Formula; Symmetry; System; Theory; Calculated smallest valence-to-conduction band gap at the same k-point [eV]
tetragonal ordered Ba₀.₅Sr₀.₅CuSF; P4mm, no. 99; [110], [001] shear strain component = +3.6%; DD-r2SCANH; 3.492